Calculated properties

zinc-blende beryllium selenide, V_Be by r2SCAN with HSE06 band edges (remark: further charges may be stable) → PL FWHM (300 K, electron capture, initial charge -1) 0.34 eV
AuGaS2 (Cc), Ga_i by r2SCAN with HSE06 band edges → unpaired electron number in the q = +2 state 1, unpaired electron number in the q = +1 state 0.00, unpaired electron number in the q = -1 state 0.00
monoclinic rubidium tantalate, Pm_Rb, Wyckoff 4i, x = 0.34, y = 0, z = 0.26, growth conditions giving the defect its lowest formation energy by r2SCAN with HSE06 band edges (remark: further charges may be stable) → ΔHf (EF = E_VBM + Eg/2) -1.41 eV
Sr5Ge2N6 (C2/c), C_N, 8f (0.22, 0.07, 0.44), at equilibrium with the competing phases the host would decompose into by r2SCAN with HSE06 band edges → defect formation energy at the valence band maximum (q = +1) 3.65 eV, defect formation energy at the valence band maximum (q = 0) 3.88 eV, defect formation energy at the valence band maximum (q = -1) 5.31 eV
Ti2RhIrAs2 (Pm), V_Rh, on the 1a site, fractional coordinates 0.19, 0, 0.56 by r2SCAN with HSE06 band edges → unpaired electron number in the q = +1 state 0.00, unpaired electron number in the q = 0 state 1
Na3NdSc2Te6 (C2/m), Sc vacancy by r2SCAN+rVV10 with HSE06 band edges (remark: further charges may be stable; 4f levels left out) → (+/2-) CTL above the VBM 0.46 eV, (+/2-) CTL below the CBM 1.06 eV, (2-/3-) CTL above the VBM 0.62 eV, (2-/3-) CTL below the CBM 0.90 eV
Zn0.25Mg0.75Al2O4 (Fd-3m), disordered solid solution by DFT-r2SCAN → volume per atom 9.4 Å³ per atom
CrVO4-type indium orthophosphate, Cl_O, 8f lattice site located at 0, 0.25, 0.06 by r2SCAN with HSE06 band edges → zero-phonon line energy E_ZPL for capture of a hole by the defect with charge 0 3.85 eV, Franck–Condon shift for hole capture at charge 0 1.41 eV, mean energy of the phonons coupled to hole capture by a centre of charge 0 66 meV, HR factor S, lower limit (h⁺ capture, charge state 0) 21.4, classical hole capture barrier (q = 0) 1.06 eV, luminescence band maximum for radiative capture of a hole by the defect with charge 0 2.44 eV
RbPbIO6 (P6_322), (10-12) facet, top layer O, then O and 2 O, from the bulk band edges by DFT-HSE06 → E_vac − E_CBM 5.37 eV
CdZnS2 (P-4m2), Al_Zn by DFT-HSE06 → (+/0) CTL above the VBM 2.51 eV, (+/0) CTL below the CBM 0.03 eV
PtSe2 (platinum(IV) selenide) (R-3m), (0001) facet, top layer Se, then Pt, Se and Se, from the bulk band edges by DFT-HSE06 → IP 5.08 eV
Sc7BCl12 (R3), (10-10) facet, top layer Cl, then Cl, Cl (out of ScCl), Sc, Cl, Sc, Cl, ScCl and ScB, from the bulk band edges by DFT-r2SCAN → IP 4.14 eV
BiFeOTe2 (P1), (01-1) facet, top layer Te, then Fe by DFT-r2SCAN → WF 5.03 eV
Ag2HgSiS4 (Pmn2_1), (010) facet, top layer Ag2S2, then SiS, from the bulk band edges by DFT-HSE06 → IP 5.99 eV
Li4Ca2MgSi2N6 (C2/m), V_N, 8j, frac. coords. 0.18 0.14 0.25 by r2SCAN with HSE06 band edges (remark: further charges may be stable) → (3+/2+) CTL above the VBM 0.45 eV, (3+/2+) CTL below the CBM 4.14 eV, (2+/+) CTL above the VBM 1.00 eV, (2+/+) CTL below the CBM 3.59 eV, (+/0) CTL above the VBM 3.62 eV, (+/0) CTL below the CBM 0.97 eV
HfP2S6 (Fdd2), F on S's site, site 16b at 0.01 0.27 0.33, in the growth that favours it most by r2SCAN+rVV10 with HSE06 band edges → defect formation energy at the valence band maximum (q = +1) 0.27 eV, defect formation energy at the valence band maximum (q = 0) 1.53 eV, defect formation energy at the valence band maximum (q = -1) 2.88 eV
AgIrF6 (R-3), (11-20) facet, top layer F, then F by DFT-r2SCAN → surface energy 0.22 J/m²
rhombohedral BaTiO3 (R3m), interstitial Ta by r2SCAN with HSE06 band edges (remark: further charges may be stable) → unpaired electron number in the q = +5 state 0.00, unpaired electron number in the q = +4 state 1
CuInTeS (Cc), (11-1) facet, top layer Te, then In, from the bulk band edges by r2SCAN+rVV10 → IP 5.00 eV
HoAu4 (I4/m), (110) surface, ending in Au over Au and Ho by DFT-r2SCAN → surface energy 1.14 J/m²
Ti2S3 (dititanium trisulfide) (R-3), (0001) facet, top layer Ti, then 3 S by DFT-r2SCAN → WF 2.48 eV
BaZn2Al2 (I4/mmm), (101) facet, top layer Zn, then Al by DFT-r2SCAN → surface relaxation Δz of the outer Zn atoms (relative to the slab center, outward positive) -0.05 Å
HfTiO4 (hafnium titanate) (P2/c), (10-1) facet, top layer O, then HfTiO2, from the bulk band edges by DFT-r2SCAN → E_vac − E_CBM 3.21 eV
α-trisilicon tetranitride (P31c), Ca_Si, Wyckoff 6c, x = 0.08, y = 0.51, z = 0 by r2SCAN with HSE06 band edges → unpaired electron number in the q = -1 state 1, unpaired electron number in the q = -2 state 0.00